Simulation summary

At the r2SCAN level, orthorhombic Sr2ScSn2 intermetallic (Cmcm, No. 63) shows a density of 4.62 g/cm³, an energy above competing phases of 34 meV/atom, a cohesive energy of 3.56 eV/atom and a states at Fermi level of 0.33 per eV per atom.
At the r2SCAN+rVV10 level, Be2PoTe (Pmc21) shows a density of 6.23 g/cm³, an energy above competing phases of 9 meV/atom and a cohesive energy of 3.46 eV/atom.
According to r2SCAN+rVV10, half-Heusler LuPdBi has a density of 11.47 g/cm³, an energy above competing phases of -137 meV/atom, a cohesive energy of 4.82 eV/atom and a states at Fermi level of 0.01 per eV per atom.
At the r2SCAN level, monoclinic ordered In0.25Al0.75N (Pm, No. 6) shows a density of 4.51 g/cm³ and a cohesive energy of 5.22 eV/atom.
At the r2SCAN level, rhombohedral copper(II) sulfide (CuS) (R-3m, No. 166) shows a density of 4.68 g/cm³, an energy above competing phases of -34 meV/atom, a cohesive energy of 3.72 eV/atom and a states at Fermi level of 0.62 per eV per atom. In the lab, CuS (P63/mmc) shows a cohesive energy of 668 kJ/mol (heats of formation). In the lab, CuS (covellite, P63/mmc) shows a density of 4.8 g/cm³.
At the r2SCAN level, hexagonal europium(III) fluoride (EuF3) (P6_3/m, No. 176) shows a density of 6.04 g/cm³, an energy above competing phases of 26 meV/atom and a cohesive energy of 5.17 eV/atom. As measured, EuF3 (Pnma) has a density of 6.79 g/cm³.
At the r2SCAN+rVV10 level, orthorhombic Ra3ScPo2S3 (Fmm2, No. 42) shows a density of 6.35 g/cm³, an energy above competing phases of 192 meV/atom and a cohesive energy of 4.40 eV/atom.
According to r2SCAN+rVV10, trigonal NaGeSbTe3 (P3m1, No. 156) has a density of 5.61 g/cm³, an energy above competing phases of 23 meV/atom and a cohesive energy of 2.94 eV/atom. Experiment gives Ge0.5Na0.5Sb0.5Te1.5 (alloy, cubic, Fm-3m) a density of 5.64 g/cm³ (X-ray density, metastable, quenched).
At the r2SCAN level, tetragonal gallium antimonate (GaSbO4) (I4_1md, No. 109) shows a density of 6.58 g/cm³, an energy above competing phases of -102 meV/atom and a cohesive energy of 4.59 eV/atom. As measured, GaSbO4 (tetragonal, P42/mnm) has a density of 6.54 g/cm³ (powder, experimental density).
At the r2SCAN level, SrAl2Si2 (P-3m1) shows a density of 2.90 g/cm³, an energy above competing phases of -63 meV/atom, a cohesive energy of 4.02 eV/atom and a states at Fermi level of 0.08 per eV per atom.
At the r2SCAN+rVV10 level, orthorhombic LuSeF (Pmmn, No. 59) shows a density of 6.72 g/cm³, an energy above competing phases of 161 meV/atom and a cohesive energy of 5.71 eV/atom.
According to r2SCAN, Ca4GeSbF (I4mm) has a density of 3.47 g/cm³, an energy above competing phases of 45 meV/atom and a cohesive energy of 3.86 eV/atom.